- trigonal W2MoGeC4 (space group #156), (11-20)-plane biaxial strain: +0.5%: mBEEF near-Fermi-level density of states (DOS, window half-width ≈ 0.2 eV) 0.493 states/eV per atom
- tetragonal Hf2MoIn (space group #123): HSE06 near-Fermi-level density of states (DOS, window half-width ≈ 0.2 eV) 0.378 states/eV per atom, Fermi-surface average of vF 5.307 10⁵ m/s
- cubic Ni4InGe3 (space group #229), at the lattice parameters of Ni4AlGe3: PBEsol near-Fermi-level density of states (DOS, window half-width ≈ 0.2 eV) 0.416 states/eV per atom, largest local magnetic moment (spin contribution) 0.000 Bohr magnetons
- orthorhombic Zn3Cu (space group #47): HSE06 (remark: doubtful: it relaxed to a cell whose proportions differ from the given one's by over 8%) near-Fermi-level density of states (DOS, window half-width ≈ 0.2 eV) 0.201 states/eV per atom, Fermi-surface average of vF 12.54 10⁵ m/s